Computed values

Crystal	Space group	Functional	Result
SrFe4Al8	I4/mmm, No. 139	r2SCAN	energy of formation -0.25 eV per atom
CsRbPd2Cl6	Fm-3m, No. 225	r2SCAN	net moment 0.00 μB per atom
VMn2Co3As3	Pmmn	r2SCAN	density 7.61 g/cm³; energy above competing phases 42 meV/atom; cohesive energy 4.10 eV/atom; states at Fermi level 0.43 per eV per atom
CsAg2FeF6	F-43m, No. 216	r²SCAN+U	net moment 0.00 μB per atom